At the HISS level, an O DB with two Hf back bonds near the amorphous HfO$_{2}$/monolayer MoS$_{2}$ interface (1.2 Å into the a-HfO$_{2}$ from interface 1) (remark: one site in one model; shallow levels aren't counted) shows a most stable charge state for E$_{F}$ at the valence band maximum of monolayer MoS$_{2}$ of 0.00 e and a thermodynamically stable charge state q at E$_{F}$ = E$_{c}$ of monolayer MoS$_{2}$ of -1 e.

At the HISS level, a Mo vacancy near the interface of h-BN on monolayer MoS2 (3.1 Å into the monolayer MoS2 from interface 2, at a site bonded to 6 S) (remark: one site in one model; shallow levels aren't counted; the carrier is trapped on other atoms nearby; a broken-symmetry spin state) shows a most stable charge state for E$_{F}$ at the valence band maximum of monolayer MoS$_{2}$ of 1 e and a thermodynamically stable charge state q at E$_{F}$ = E$_{c}$ of monolayer MoS$_{2}$ of -2 e.

According to HISS, an O dangling bond (backed by two Al) near the interface of amorphous Al2O3 on monolayer MoS2 (2.1 Å into the amorphous Al2O3 from interface 2) (remark: one site in one model; shallow levels aren't counted) has a most stable charge state for E$_{F}$ at the valence band maximum of monolayer MoS$_{2}$ of 0.00 e and a thermodynamically stable charge state q at E$_{F}$ = E$_{c}$ of monolayer MoS$_{2}$ of -1 e.

According to TASK, an S vacancy near the interface of amorphous SiO2 on monolayer MoS2 (1.5 Å into the monolayer MoS2 from interface 1) (remark: one site in one model; shallow levels aren't counted; includes a wider rearrangement of the stack; a broken-symmetry spin state) has a most stable charge state for E$_{F}$ at the valence band maximum of monolayer MoS$_{2}$ of 0.00 e and a thermodynamically stable charge state q at E$_{F}$ = E$_{c}$ of monolayer MoS$_{2}$ of -1 e.